Calculated properties

Q: What does r2SCAN give for cubic AgAu4Sn (F-43m, cubic)?
A: The heat of formation is 0.07 eV atom⁻¹.

Q: What does AM05 give for LaPdZn2Al (Imm2)?
A: The density of states within about 0.2 eV of the Fermi energy is 0.709 states/eV per atom.

Task: estimate the optB86b-vdW result for CaPt2BP (I4mm).
Answer: density of states within about 0.2 eV of the Fermi energy 0.439 states/eV per atom

Task: estimate the PET-OMat-S (machine-learned potential) result for trigonal C3TaTi2 (P-3m1, trigonal).
Answer: softest optical mode frequency at q = 0 (negative if unstable) 139.0 1/cm

Q: What does HSE06 give for trigonal Mg2Pb2SSe3 (P3m1, trigonal) (lattice parameters set to Mg2Hg2SSe3 values) (remark: without LO-TO splitting)?
A: The top zone-centre optical mode is 412 1/cm.

Q: What does PBEsol give for Cs2KLaI6 (Fm-3m)?
A: The heat of formation is -1.68 eV atom⁻¹.

Task: estimate the rVV10 result for HfZrSe3Te (P3m1) (-2.25% uniaxial strain along [1-100], other dimensions held).
Answer: softest optical mode frequency at q = 0 (negative if unstable) 23.07 1/cm

Q: What does AM05 give for tetragonal Br2Cl4Fr2NaSc (I4/mmm, tetragonal)?
A: The directionally averaged hole effective mass (harmonic mean) is 1.593 m_0.